r²SCAN on r²SCAN+rVV10 geometries gives a surface Hf atom (bonded to 6 O, and to O of the adsorbate; 1.2 Å below the adsorbate-free surface's top heavy atom) beside intact adsorbed acetic acid on bare m-HfO2(001) surface (areal coverage of 0.95 per square nanometer) (remark: the surface is metastable, as it has a lower form; at best metastable, as a reacted form is lower; a bond of the surface opens) a ground-state QTAIM charge of Hf of 2.64 e and a Q_Bader of Hf (final state, incl. core-hole charge) of 2.79 e.